Q: What does r²SCAN give for platinum contact on GaAs, Pt(001)/GaAs(001), with silicon on the gallium site at the interface (1.56×10¹⁴/cm²) (remark: a lone dopant may differ; an idealized interface; this method failed its lab check on Si and Ge)?
A: The ΔE (substituting for Ga in bulk GaAs, relative to the main interface site) is 1.85 eV, the energy change on moving the impurity from the main interface site to the Ga site in the 7th atomic layer of GaAs is 1.48 eV, the energy of the impurity replacing Ga in the third atomic layer of GaAs with respect to the main interface site is 0.87 eV and the energy difference ΔE for Ga-site substitution in the first GaAs atomic layer, measured from the main interface site is 0.00 eV.

Q: What does r²SCAN give for Al-for-Ge/Si substitution at the PtSi(110)/Si₀.₅Ge₀.₅(111) heterointerface (1.25×10¹⁴/cm²) (remark: an idealized interface; this method failed its lab check)?
A: The ΔE (substituting for Ge in bulk Si₀.₅Ge₀.₅, relative to the main interface site) is 1.62 eV, the ΔE (substituting for Si in bulk Si₀.₅Ge₀.₅, relative to the main interface site) is 1.59 eV, the ΔE (replacing Si in Si₀.₅Ge₀.₅ atomic layer 6, with respect to the main interface site) is 1.57 eV, the energy of the impurity replacing Si in the third atomic layer of Si₀.₅Ge₀.₅ with respect to the main interface site is 1.46 eV, the energy difference ΔE for Si-site substitution in the first Si₀.₅Ge₀.₅ atomic layer, measured from the main interface site is 1.26 eV and the energy of the impurity replacing Si in the third atomic layer of PtSi with respect to the main interface site is 0.03 eV.

Task: estimate the r²SCAN result for H as an interstitial at the interface of TiN(111) on 4H-SiC(0001) (3.05×10¹⁴ per cm²) (remark: the contact is strongly strained; an idealized interface; this method failed its lab check on Si and Ge).
Answer: E(interstitial, bulk 4H-SiC) − E(main interface site) 1.99 eV, relative energy of the interface interstitial (main interface site as zero) 0.00 eV and energy of an interstitial in bulk TiN relative to the main interface site 1.12 eV

Q: What does r²SCAN give for O interstitial at the PtSi(110)/Si₀.₅Ge₀.₅(111) interface (1.25×10¹⁴/cm²) (remark: another sort of site lies lower; an idealized interface; this method failed its lab check)?
A: The energy of an interstitial in bulk Si₀.₅Ge₀.₅ relative to the main interface site is 1.05 eV, the relative energy of the interface interstitial (main interface site as zero) is 0.00 eV, the energy of an interstitial in bulk PtSi relative to the main interface site is 3.16 eV and the ΔE (substituting for Pt in bulk PtSi, relative to the main interface site) is 1.48 eV.

Q: What does r²SCAN give for Sn in place of Si at the interface of NiSi(100) on Si(111) (1.3×10¹⁴ per cm²) (remark: the contact is strongly strained; an idealized interface; this method failed its lab check)?
A: The total energy with the impurity replacing Si in the interior of Si minus that with it at the main interface site is 0.17 eV, the energy change on moving the solute from the main interface site to a substitutional site in the 6th Si atomic layer is 0.10 eV, the E_rel (substitutional, Si atomic layer 3, main interface site = 0) is 0.02 eV, the E(Si site, 2nd atomic layer of Si) − E(main interface site) is 0.00 eV, the energy with respect to the main interfacial site when replacing Si in the first atomic layer of silicon is 0.06 eV and the ΔE (substituting for Si in bulk NiSi, relative to the main interface site) is 0.70 eV.

Task: estimate the r²SCAN result for gold contact on GaAs, Au(001)/GaAs(001), with zinc on the gallium site at the interface (1.56×10¹⁴/cm²) (remark: an idealized interface; this method failed its lab check on Si and Ge).
Answer: ΔE (substituting for Ga in bulk GaAs, relative to the main interface site) 0.68 eV, energy change on moving the impurity from the main interface site to the Ga site in the 7th atomic layer of GaAs 0.57 eV, energy of the impurity replacing Ga in the third atomic layer of GaAs with respect to the main interface site 0.29 eV and energy difference ΔE for Ga-site substitution in the first GaAs atomic layer, measured from the main interface site 0.00 eV

Q: What does r²SCAN give for As substituting for Si at the SiO₂/4H-SiC(0001) interface (1.74×10¹⁴/cm²) (remark: energies inside the oxide are probably several eV too high; an idealized interface; this method failed its lab check)?
A: The relative energy of the dopant on a bulk-like Si site in 4H-SiC, referenced to the main interface site is -0.02 eV, the substitutional site energy at Si in the fifth 4H-SiC atomic layer from the interface, measured from the main interface site is -0.03 eV, the ΔE for Si-site substitution in atomic layer 3 of 4H-SiC, relative to the main interface site is 0.00 eV, the relative energy of the substitutional impurity on the Si site in the 1st atomic layer of 4H-SiC (main interface site = 0) is 0.13 eV and the ΔE (substituting for Si in bulk SiO₂, relative to the main interface site) is 3.15 eV.

Task: estimate the HSE06 result for PtSi(110)/Si(111) contact with Sb dopant atoms on interfacial Si sites (1.3×10¹⁴/cm²) (remark: an idealized interface; the same calculation in r2SCAN failed its lab check).
Answer: total energy with the impurity replacing Si in the interior of Si minus that with it at the main interface site 1.18 eV, E_rel (substitutional, Si atomic layer 3, main interface site = 0) 0.80 eV, energy difference ΔE for Si-site substitution in the first PtSi atomic layer, measured from the main interface site 0.00 eV and ΔE (substituting for Si in bulk PtSi, relative to the main interface site) 1.53 eV

Q: What does HSE06 give for Pd in place of Ti at the interface of TiSi(111) on Si(001) (1.12×10¹⁴ per cm²) (remark: another sort of site lies lower; an idealized interface; the same calculation in r2SCAN failed its lab check)?
A: The energy with respect to the main interfacial site when replacing Si in the first atomic layer of silicon is -0.42 eV, the energy for Ti-site substitution in the second TiSi atomic layer with respect to the main interfacial site is 0.00 eV and the ΔE (substituting for Ti in bulk TiSi, relative to the main interface site) is 1.01 eV.

Task: estimate the r²SCAN result for F as an interstitial at the interface of Si0.5Ge0.5 on Ge(001) (1.55×10¹⁴ per cm²) (remark: the alloy is an ordered stand-in).
Answer: energy of the interstitial configuration in the interior of germanium, measured from the primary interface site 0.26 eV, relative energy of the interface interstitial (main interface site as zero) 0.00 eV and energy of an interstitial in bulk Si₀.₅Ge₀.₅ relative to the main interface site 0.11 eV

Task: estimate the HSE06 result for Ni-for-Ti substitution at the TiSi₂(010)/Si(001) interface, TiSi₂ in the C54 phase (1.35×10¹⁴/cm²) (remark: another sort of site lies lower; the contact is strongly strained; an idealized interface; the same calculation in r2SCAN failed its lab check).
Answer: total-energy difference for the dopant on an Ti site in the first atomic plane of C54-phase TiSi₂, referenced to the main interface site 0.00 eV, energy with respect to the main interfacial site when replacing Si in the first atomic layer of silicon -1.04 eV, ΔE(X_Ti, layer 2 of C54-TiSi₂), referenced to the main interface site 0.29 eV and ΔE(X_Ti, bulk C54-TiSi₂), referenced to the main interface site 1.49 eV

Task: estimate the r²SCAN result for Cl as an interstitial at the interface of NiSi0.5Ge0.5(10-1) on Si0.5Ge0.5(111) (1.88×10¹⁴ per cm²) (remark: an idealized interface; this method failed its lab check).
Answer: energy of an interstitial in bulk Si₀.₅Ge₀.₅ relative to the main interface site 2.26 eV, relative energy of the interface interstitial (main interface site as zero) 0.00 eV and energy of an interstitial in bulk NiSi₀.₅Ge₀.₅ relative to the main interface site 3.81 eV

Task: estimate the HSE06 result for As in place of Si at the interface of PtSi(110) on Si(111) (1.3×10¹⁴ per cm²) (remark: a nearly equal site gives another shift; an idealized interface; the same calculation in r2SCAN failed its lab check).
Answer: total energy with the impurity replacing Si in the interior of Si minus that with it at the main interface site 0.55 eV, E_rel (substitutional, Si atomic layer 3, main interface site = 0) 0.30 eV, energy with respect to the main interfacial site when replacing Si in the first atomic layer of silicon 0.00 eV and ΔE (substituting for Si in bulk PtSi, relative to the main interface site) 1.14 eV

Q: What does r²SCAN give for Y_Ni at the NiSi(001)/Si(001) interface (1.12×10¹⁴/cm²) (remark: another sort of site lies lower; the contact is strongly strained; an idealized interface; this method failed its lab check)?
A: The total energy with the impurity replacing Si in the interior of Si minus that with it at the main interface site is 4.36 eV, the E(X_Ni, interface) − E(X, main interface site) is 0.00 eV, the energy for Si-site substitution in the second NiSi atomic layer with respect to the main interfacial site is 0.13 eV, the E(Ni site, 4th atomic layer of NiSi) − E(main interface site) is 0.33 eV, the ΔE (substituting for Ni in bulk NiSi, relative to the main interface site) is 3.10 eV and the ΔE (substituting for Si in bulk NiSi, relative to the main interface site) is 2.73 eV.

Q: What does r²SCAN give for Sb replacing As at the interface between Al₀.₅Ga₀.₅As and the GaAs(001) substrate (1.56×10¹⁴/cm²)?
A: The ΔE (substituting for As in bulk GaAs, relative to the main interface site) is 0.00 eV, the energy change on moving the impurity from the main interface site to the As site in the 7th atomic layer of GaAs is 0.00 eV, the energy of the impurity replacing As in the third atomic layer of GaAs with respect to the main interface site is 0.00 eV, the energy difference ΔE for As-site substitution in the first GaAs atomic layer, measured from the main interface site is 0.08 eV, the energy for As-site substitution in the second Al₀.₅Ga₀.₅As atomic layer with respect to the main interfacial site is 0.15 eV and the ΔE (substituting for As in bulk Al₀.₅Ga₀.₅As, relative to the main interface site) is 0.15 eV.

Q: What does HSE06 give for P replacing As at the interface between AlAs and the GaAs(001) substrate (1.56×10¹⁴/cm²)?
A: The ΔE (substituting for As in bulk GaAs, relative to the main interface site) is 0.11 eV, the energy difference ΔE for As-site substitution in the first GaAs atomic layer, measured from the main interface site is 0.05 eV, the energy for As-site substitution in the second AlAs atomic layer with respect to the main interfacial site is 0.00 eV and the ΔE (substituting for As in bulk AlAs, relative to the main interface site) is 0.00 eV.